Simulation summary

| Crystal | Symmetry | Method | Remark | D(E) averaged from about 0.4 eV below to about 0.4 eV above EF [states/eV per atom] |
|---|---|---|---|---|
| orthorhombic Mo₃NbS₈ | Imm2 | PBE | doubtful | 0.237 |